Computed values

Task: estimate the DFT (PBEsol) result for the (111) surface of GdPd3 [Pm-3m] (4.7 Å film).
Answer: surface energy 1.46 J/m2

Task: estimate the HSEsol result for β-Sn3N4 [P63/m].
Answer: computed direct gap Eg,dir 1.314 eV
In experiments on Sn3N4 (γ, spinel, Fd-3m), the band gap is 1.55 eV.

Q: What does HSE06@PBE give for scheelite-type silver perrhenate?
A: The computed energy gap is 3.59 eV.

Task: estimate the DFT (PBE) result for Y2SSe2 [P-6m2].
Answer: hole effective mass (harmonic mean over directions) 0.298 mₑ, G_Hill 15.36 GPa, aggregate Young's modulus Y (VRH) 42.24 GPa, C11 88.52 GPa and C12 71.77 GPa

Task: estimate the r2SCAN meta-GGA result for L12 Pd3Fe [Pm-3m].
Answer: density of states N(E) averaged over approximately EF ± 0.2 eV 0.586 states/eV per atom, spin polarisation near the Fermi level -52.73 % and maximum local spin moment 3.480 μB
Experiment gives Pd3Fe (Pm-3m) an ordered moment of 2.72 μB (Cu3Au type, for Fe, ordered state).

Q: What does HSE06@PBE give for an isolated sheet of HfS2Se2Zr [Cm, No. 8] (2 layers)?
A: The computed energy gap is 1.54 eV.

Task: estimate the DFT-LDA result for the (010) facet of lautite (AsCuS) (3.8 Å film).
Answer: density of states N(E) averaged over approximately EF ± 0.2 eV 0.168 states/eV per atom

Q: What does WC give for cubic rhenium trioxide (remark: doubtful)?
A: The density of states N(E) averaged over approximately EF ± 0.4 eV is 0.226 states/eV per atom.